Calculated properties

Cl-modified Mo(110) (7.2 Cl nm⁻² added to the bare surface), recoil ejection of Cl from the surface, outermost surface Cl, 3-fold coordinated to Mo, kicked straight out along the normal, lateral cell area 0.84 nm², 0 K by RPBE on r2SCAN geometries (remark: the same calculation in r2SCAN missed its lab check on differences between elements' cohesive energies) => frozen-atom removal energy (to take neutral Cl far away with every atom frozen) 3.62 eV
initially bare Al(111), then modified (added Br: 3.6 per nm²), recoil ejection of Br from the surface, kick along the outward normal to the Br atom, which has 1 Br-Al bond to the surface and is outermost, 0.83 nm² cell at 0 K by RPBE on r2SCAN geometries (remark: the same calculation in r2SCAN missed its lab check on differences between elements' cohesive energies) => frozen-atom removal energy (to take neutral Br far away with every atom frozen) 2.75 eV
(-111) surface of monoclinic HfO2, originally clean, then dosed with 0.8 HBr per nm², recoil ejection of H from the surface, H atom 0.39 Å below the topmost atom, with 1 H-O bond to the surface, recoil along the outward surface normal, 1.31 nm² cell, 0 K by DFT-r2SCAN (remark: not checked against measurements) => frozen-atom removal energy (to take neutral H far away with every atom frozen) 5.19 eV
Si(111) with singly terminated top-layer atoms (5.2 per nm² carrying I instead of H, any others keeping H), recoil ejection of SiI from the surface, center-of-mass impulse on SiI along the outward normal, with its Si atom 2.45 Å below the highest atom and 3 Si-Si bonds to the substrate, cell area 1.15 nm², T = 0 K by r2SCAN+rVV10 on r2SCAN geometries (remark: the same calculation in r2SCAN missed its lab check on differences between elements' cohesive energies) => frozen-atom removal energy (to take neutral SiI far away with every atom frozen) 6.35 eV
rearranged amorphous SiO2 with free OH, then modified by adding 0.7 HF per nm², recoil ejection of SiF(OH) from the surface, SiF(OH) with 2 Si-O bonds to the surface given a translational kick straight out along the normal, its Si starting 1.39 Å under the highest atom, in a 1.45 nm² cell at 0 K by HSE06 on r2SCAN geometries (remark: not checked against measurements; a learned potential made the glass) => frozen-atom removal energy (to take neutral SiF(OH) far away with every atom frozen) 10.80 eV